Computed values

[ωB97M-V (PySCF, def2-TZVPD)] H3Si–Cl bond insertion by CF2: BE of the complex = 6.12 kJ/mol, insertion TS energy relative to isolated reactants = 49.76 kJ/mol, reaction energy E_rxn = -85.57 kJ/mol
[the mean of r²SCAN and BEEF-vdW] oxygen on a +1% strained nickel (111) surface with a layer of copper just beneath the top atomic layer: O adsorption energy at 1/4 ML coverage = -2.62 eV, energy of adsorption of additional oxygen from 1/4 up to 1/2 monolayer coverage = -1.60 eV, energy change ΔE for reversing the order of the top two layers beneath an oxygen adlayer = 0.40 eV atom⁻¹